First-principles data

With GGA-PBEsol, we obtain for cubic cobalt [Fm-3m, no. 225] (under [110] uniaxial tensile stress) a bond length d of the most stretched Co–Co pair at a tensile strain of 0% of 2.452 angstrom, a bond length d of the most stretched Co–Co pair at a tensile strain of 1% of 2.477 angstrom, a bond length d of the most stretched Co–Co pair at a tensile strain of 2.5% of 2.514 angstrom and a bond length d of the most stretched Co–Co pair at a tensile strain of 5% of 2.575 angstrom.